Simulation summary

Q: What does ωB97X-D3(BJ) give for an intermediate of the gas-phase ligand exchange Ir(acac)(cod) + AlH3 → IrH(cod) + AlH2(acac) (singlet, with both the old and the new bonds; acac: acetylacetonate, cod: 1,5-cyclooctadiene)?
A: The Ir-O bond length (bond that breaks during the reaction) is 2.41 Å, the Ir-O Mayer bond order (bond broken by the reaction) is 0.16, the Al-H bond length (bond that breaks during the reaction) is 1.79 Å, the Al-H Mayer bond order (bond broken by the reaction) is 0.46, the iridium–hydrogen distance for the bond that the reaction forms is 1.72 Å and the Mayer bond order of the Ir–H bond formed in the reaction is 0.46.